Simulation summary

orthorhombic Sr$_2$MnNpSe$_5$ (space group Cmc2$_1$) by r2SCAN+rVV10 → average Bader charge of Sr 1.53 e, average Bader charge of Mn 1.08 e, average Bader charge of Np 1.86 e, average Bader charge of Se -1.20 e
YMnCoC2 (space group I-4m2) by DFT-r2SCAN → average Bader charge of Y 1.73 e, average Bader charge of Mn 0.75 e, average Bader charge of Co 0.27 e, average Bader charge of C -1.37 e
InPS4 (space group P21/c) by r2SCAN+rVV10 → average Bader charge of In 1.38 e, average Bader charge of P 1.49 e, average Bader charge of S -0.72 e
trigonal La$_3$Ga$_3$Al$_2$SnO$_{14}$ (space group P321) by DFT-r2SCAN → average Bader charge of La 2.24 e, average Bader charge of Ga 1.96 e, average Bader charge of Al 2.55 e, average Bader charge of Sn 2.57 e, average Bader charge of O -1.45 e
monoclinic SrYAuTe$_3$ (space group P2$_1$/m) by r2SCAN+rVV10 → average Bader charge of Sr 1.48 e, average Bader charge of Y 1.86 e, average Bader charge of Au -0.36 e, average Bader charge of Te -0.99 e
Nb2Fe3Ge (space group P63/mmc) by DFT-r2SCAN → average Bader charge of Nb 0.86 e, average Bader charge of Fe -0.29 e, average Bader charge of Ge -0.83 e
YInBi (space group I4/mmm) by r2SCAN+rVV10 → average Bader charge of Y 1.57 e, average Bader charge of In -0.36 e, average Bader charge of Bi -1.22 e
orthorhombic ZrAg$_2$ (space group Cmcm) by DFT-r2SCAN → average Bader charge of Zr 1.39 e, average Bader charge of Ag -0.69 e
monoclinic Nb$_2$TeO$_8$ (space group C2/m) by DFT-r2SCAN → average Bader charge of Nb 2.83 e, average Bader charge of Te 3.62 e, average Bader charge of O -1.16 e
triclinic BaSr$_3$Pd (space group P-1) by r2SCAN+rVV10 → average Bader charge of Ba 0.61 e, average Bader charge of Sr 0.62 e, average Bader charge of Pd -2.47 e
monoclinic Ag$_2$CuBr$_6$ (space group P2$_1$/c) by r2SCAN+U+rVV10 → average Bader charge of Ag 0.65 e, average Bader charge of Cu 0.80 e, average Bader charge of Br -0.35 e
trigonal Rb$_3$AgMn$_2$Br$_8$ (space group P-3m1) by r2SCAN+U+rVV10 → average Bader charge of Rb 0.88 e, average Bader charge of Ag 0.55 e, average Bader charge of Mn 1.29 e, average Bader charge of Br -0.72 e
TaVGe (space group P4/nmm) by DFT-r2SCAN → average Bader charge of Ta 0.91 e, average Bader charge of V 0.61 e, average Bader charge of Ge -1.52 e
tetragonal Y$_{12}$Ru$_3$In$_2$ (space group I4/mmm) by DFT-r2SCAN → average Bader charge of Y 1.16 e, average Bader charge of Ru -3.04 e, average Bader charge of In -2.39 e
triclinic C$_5$H$_{10}$N$_2$S$_5$ (space group P-1) by r2SCAN+rVV10 → average Bader charge of C 0.15 e, average Bader charge of H 0.15 e, average Bader charge of N -1.29 e, average Bader charge of S 0.06 e
rhombohedral CaTiTa(PO$_4$)$_3$ (space group R3c) by r2SCAN+U → average Bader charge of Ca 1.67 e, average Bader charge of Ti 2.18 e, average Bader charge of Ta 2.73 e, average Bader charge of P 3.90 e, average Bader charge of O -1.52 e
HoFe6Ga6 (space group Immm) by DFT-r2SCAN → average Bader charge of Ho 1.51 e, average Bader charge of Fe -0.09 e, average Bader charge of Ga -0.16 e
orthorhombic CaLaAu$_2$ (space group Amm2) by DFT-r2SCAN → average Bader charge of Ca 1.40 e, average Bader charge of La 1.49 e, average Bader charge of Au -1.45 e
BaSr2CaAu (space group P4/mmm) by DFT-r2SCAN → average Bader charge of Ba 0.41 e, average Bader charge of Sr 0.96 e, average Bader charge of Ca 0.57 e, average Bader charge of Au -2.74 e
monoclinic Ca$_2$MnSnCl$_8$ (space group P2/m) by r2SCAN+U+rVV10 → average Bader charge of Ca 1.60 e, average Bader charge of Mn 1.48 e, average Bader charge of Sn 1.38 e, average Bader charge of Cl -0.76 e
monoclinic Cu(VO)$_2$(PO$_4$)$_2$ (space group P2$_1$/c) by r2SCAN+U → average Bader charge of Cu 1.32 e, average Bader charge of V 2.23 e, average Bader charge of P 3.90 e, average Bader charge of O -1.36 e
orthorhombic YMgAl (space group Imma) by DFT-r2SCAN → average Bader charge of Y 1.31 e, average Bader charge of Mg 1.19 e, average Bader charge of Al -2.50 e
monoclinic CsRbAuAs (space group P2$_1$/m) by r2SCAN+rVV10 → average Bader charge of Cs 0.71 e, average Bader charge of Rb 0.74 e, average Bader charge of Au -0.55 e, average Bader charge of As -0.90 e
tetragonal NbNi$_{14}$Si (space group P4/mmm) by DFT-r2SCAN → average Bader charge of Nb 1.23 e, average Bader charge of Ni -0.12 e, average Bader charge of Si 0.39 e
tetragonal Sc$_5$Co$_4$Ag (space group P4/mmm) by DFT-r2SCAN → average Bader charge of Sc 1.43 e, average Bader charge of Co -1.50 e, average Bader charge of Ag -1.17 e
tetragonal Dy$_2$Ti$_3$Si$_4$ (space group P4$_1$2$_1$2) by DFT-r2SCAN → average Bader charge of Dy 1.42 e, average Bader charge of Ti 1.21 e, average Bader charge of Si -1.62 e
Rb2WBr2F4 (space group I4/mmm) by r2SCAN+U+rVV10 → average Bader charge of Rb 0.89 e, average Bader charge of W 2.46 e, average Bader charge of Br -0.61 e, average Bader charge of F -0.75 e
triclinic Nb$_4$VO$_{12}$ (space group P1) by r2SCAN+U → average Bader charge of Nb 2.89 e, average Bader charge of V 2.19 e, average Bader charge of O -1.14 e
triclinic CaSn$_2$O$_5$ (space group P-1) by DFT-r2SCAN → average Bader charge of Ca 1.61 e, average Bader charge of Sn 2.55 e, average Bader charge of O -1.34 e
tetragonal (AsCl$_4$)(AsF$_6$) (space group P4/n) by r2SCAN+rVV10 → average Bader charge of As 2.62 e, average Bader charge of Cl -0.25 e, average Bader charge of F -0.70 e
rhombohedral Na$_3$Co(NO$_2$)$_6$ (space group R-3) by r2SCAN+U → average Bader charge of Na 0.91 e, average Bader charge of Co 1.23 e, average Bader charge of N 0.49 e, average Bader charge of O -0.57 e
trigonal SrMg$_2$Br$_6$ (space group P-31m) by r2SCAN+rVV10 → average Bader charge of Sr 1.62 e, average Bader charge of Mg 1.72 e, average Bader charge of Br -0.84 e